Computed values

HNEt2 adsorbed on bare monoclinic HfO2(-111) (coverage 0.76 per nm², intact) was studied in HSE06-D3//r2SCAN+rVV10, where its adsorption energy E$_{ads}$ (negative = exothermic) equals -1.69 eV.
Within rev-vdW-DF2, the SiF$_{3}$CH$_{3}$ adsorbate on the Si termination of HfSi(210) (axis convention b < c < a) (remark: this method missed its lab check) is found to have an E$_{ads}$ (negative if bound) of -0.57 eV and a formation energy referenced to gas-phase CH$_{4}$, SiH$_{4}$, HF and H$_{2}$ of -4.43 eV.
Mo(C$_{6}$H$_{6}$)$_{2}$ adsorbed on Mo(321) already carrying 10.8 O adatoms per square nanometre (1.67 nm² of surface per periodic cell) was studied in optB88-vdW//rev-vdW-DF2 (remark: the same calculation in rev-vdW-DF2 missed its lab check on clean surfaces; includes a transfer of charge that depends on the cell, and is probably overstated; an adsorbed state may be short-lived; it may split as it lands), where its E$_{ads}$ (negative if bound) equals -1.73 eV.
Within rev-vdW-DF2//r2SCAN+rVV10, B$_{2}$H$_{6}$ adsorbed at the bare (10$\bar{1}$0) facet of GaN (molecularly adsorbed at 1.01 per nm²) (remark: not checked against measurements; at best metastable, as a reacted form is lower in r2SCAN+rVV10) is found to have an adsorption energy E$_{ads}$ (negative = exothermic) of -0.61 eV.
Within r2SCAN+rVV10//rev-vdW-DF2, AlHCl2 adsorbed on Al-terminated NiAl(100) (remark: the same calculation in rev-vdW-DF2 missed its lab check) is found to have an E$_{ads}$ (negative if bound) of -2.77 eV and an energy of formation from Al(s), HCl(g) and H$_{2}$(g) of -4.45 eV.
atomic Cl adsorbed on Ni/Si-terminated NiSi(111) precovered with 1.9 Me-amd per nm² (1.54 nm² cell, Me-amd: N,N'-dimethylacetamidinate) was studied in r2SCAN+rVV10//rev-vdW-DF2 (remark: the same calculation in rev-vdW-DF2 missed its lab check on clean surfaces; the layer rearranges into a higher form than its reference, and a lower one may exist; the search may have missed a lower arrangement of the layer), where its E$_{ads}$ (negative if bound) equals -3.71 eV.
NbF$_{5}$ adsorbed on the Si-terminated NbSi$_{2}$(10$\bar{1}$2) surface pre-covered by 7.8 Cl nm⁻² (1.53 nm² of surface per periodic cell) was studied in RPBE//rev-vdW-DF2 (remark: the same calculation in rev-vdW-DF2 missed its lab check on clean surfaces; the surface itself rearranges; the layer rearranges into a lower form than its reference; the layer has a lower arrangement that the search missed), where its E$_{ads}$ (negative if bound) equals 0.26 eV.
Within ωB97M-V//r2SCAN+rVV10, CoCp(CO)2 adsorbed on bare β-Ga2O3(010) (molecularly adsorbed at 0.73 per nm²) (remark: not checked against measurements; the surface is metastable, as it has a lower form; a bond of the surface opens) is found to have an adsorption energy E$_{ads}$ (negative = exothermic) of -2.60 eV.
Within r2SCAN+rVV10, GaMe3 adsorbed on Ge(111), with one Cl on each top Ge atom (molecularly adsorbed at 0.80 per nm²) (remark: not checked against measurements) is found to have an adsorption energy E$_{ads}$ (negative = exothermic) of -0.37 eV.
CHF$_{3}$ adsorbed on hydroxylated wurtzite ZnO(0001) with 5.6 bridging OH per nm² (molecularly adsorbed at 0.92 per nm²) was studied in rev-vdW-DF2//r2SCAN+rVV10 (remark: not checked against measurements; the slab has an unscreened polarization field; a bond of the surface opens), where its adsorption energy E$_{ads}$ (negative = exothermic) equals -0.30 eV.
Within r2SCAN+rVV10//rev-vdW-DF2, MoO$_{2}$Br$_{2}$ adsorbed on the Si-terminated Mo$_{3}$Si(110) surface pre-covered by 5.9 I nm⁻² (1.35 nm² of surface per periodic cell) (remark: the same calculation in rev-vdW-DF2 missed its lab check on clean surfaces; the layer rearranges into a higher form than its reference, and a lower one may exist) is found to have an E$_{ads}$ (negative if bound) of -0.90 eV.
Within RPBE//rev-vdW-DF2, CH$_{4}$ on tetragonal MoSi$_{2}$(112), Si-terminated, precovered with CH$_{3}$ (6.5 nm⁻²) (1.24 nm² of surface per periodic cell) (remark: the same calculation in rev-vdW-DF2 missed its lab check on clean surfaces; the surface itself rearranges; the layer has a lower arrangement that the search missed; may include a further rebuilding of the surface) is found to have an E$_{ads}$ (negative if bound) of 0.14 eV and an adsorption energy difference from the bare surface (positive if weaker) of 0.07 eV.
Within RPBE-D3//r2SCAN+rVV10, pyrrole adsorbed on Si(111), with one H on each top Si atom (molecularly adsorbed at 0.87 per nm²) (remark: not checked against measurements) is found to have an adsorption energy E$_{ads}$ (negative = exothermic) of -0.32 eV.
HCOOH on C$_{2}$H$_{5}$/Ru(0001) at a precoverage of 4.9 C$_{2}$H$_{5}$/nm² (1.02 nm² of surface per periodic cell) was studied in RPBE//rev-vdW-DF2 (remark: the same calculation in rev-vdW-DF2 missed its lab check on clean surfaces; the layer has a lower arrangement that the search missed; the search may have missed a lower arrangement of the layer), where its E$_{ads}$ (negative if bound) equals 0.33 eV and its adsorption energy difference from the bare surface (positive if weaker) equals 0.51 eV.
Within r2SCAN+rVV10//rev-vdW-DF2, CH3 adsorbed on Si-terminated CoSi2(111) precovered with 3.4 acac per nm² (1.49 nm² cell, acac: acetylacetonate) (remark: the same calculation in rev-vdW-DF2 missed its lab check on clean surfaces; the surface itself rearranges; the layer rearranges into a higher form than its reference, and a lower one may exist; the layer has a lower arrangement that the search missed) is found to have an E$_{ads}$ (negative if bound) of -3.35 eV.
Within vdW-DF2, WF6 adsorbed on bare tetragonal W2N(001), of the β-Mo2N type (coverage 0.68 per nm², intact) (remark: the same calculation in r2SCAN+rVV10 missed its lab check; the clean slab has a lower form in this method; partly dissociated, with a bond stretched by over 18%; the surface is metastable, as it has a lower form) is found to have an adsorption energy E$_{ads}$ (negative = exothermic) of -2.99 eV.